First-principles data

We ran r2SCAN on Ta₄C₂N (R3̄m) and found that its volume is 12.2 A^3/atom.
When BaMg₂Ag₃ (Cmcm) is calculated with r2SCAN, the magnetization M is 0.00 μ_B/atom.